Compound	Symmetry	Case	Method	Remark	Result
AgHg2AlTe4	I-42m	Au substituting for Hg, 1 in 8	HSE	-	calculated widest gap near the Fermi level 0.628 eV; largest spin moment on one atom 0.101 μB
Al1 Rh5 Ti4	P4/mmm, no. 123	-	AM05	-	density of states within about 0.2 eV of the Fermi level 0.951 states/eV per atom
YZrPSe	R3m	neutral Y vacancy, 28-atom cell, from the pure elements	GGA-PBEsol	-	formation energy 3.24 eV
Pt2 S1 Se2 Te1	P21, no. 4	atomically thin sheet, 3 ML	r2SCAN+rVV10	doubtful	ionization energy 5.82 eV
Cu1 P4	P21/c, no. 14	(010) facet, 4.8 Å thick film	WC	-	work function 4.82 eV
Co1 Fe3 Ni1	-	(11-20) thin film, thickness ≈ 7 Å, Mn substituted for the outermost Fe	r²SCAN	-	work function 3.87 eV
TiSnS2Se2	P-3m1	neutral Se vacancy, 54-atom cell	HSE06+D3(BJ)	-	calculated widest gap near the Fermi level 0.609 eV; calculated gap between filled and empty levels 0.026 eV; net spin moment of the cell 0.000 μB; largest spin moment on one atom 0.005 μB
As1 La2 Sb1	R-3m, no. 166	point defect Sn_Sb, on 1 of 7 sublattice sites	r²SCAN	-	density of states within about 0.4 eV of the Fermi level 0.300 states/eV per atom
Al1 In1 P2	Pmm2, no. 25	point defect v_P⁰ (site 3 of 6), 24-site supercell, all Δμ = 0 relative to the elemental phases	HSE	doubtful: it includes the strain energy of another functional's geometry	formation energy 3.60 eV
Ca1 La2 Zn1	P4/mmm, no. 123	point defect v_Ca⁰, 32-site supercell, all Δμ = 0 relative to the elemental phases	GGA-PBEsol	-	formation energy 1.30 eV
Ni3 W1	P63/mmc, no. 194	(0001) facet, 4.2 Å thick film	SevenNet-0 (machine-learned potential)	-	surface energy 2.21 J/m²
Al1 Ga3 P4	I-42m, no. 121	point defect In_Ga (site 2 of 2), on 1 of 15 sublattice sites	r2SCAN+D3(BJ)-ATM	-	calculated widest gap near the Fermi level 1.879 eV; calculated gap between filled and empty levels 1.879 eV
Ba2CaSeO6	Fm-3m	(110) surface, 8.7 Å film	HISS+SOC	-	calculated smallest direct gap 3.936 eV
Pt1 Se2 Te2 Zr1	P-3m1, no. 164	point defect Te_i⁰, supercell of 24 atoms	HISS	-	density of states within about 0.4 eV of the Fermi level 0.263 states/eV per atom
Ag1 Al3 Ti2	P3m1, no. 156	(11-20) facet, 8.7 Å thick film	r²SCAN	-	density of states within about 0.2 eV of the Fermi level 0.709 states/eV per atom
Ca1 Hg3 Mg2 O6	C2/m, no. 12	-	WC	-	calculated band gap 2.09 eV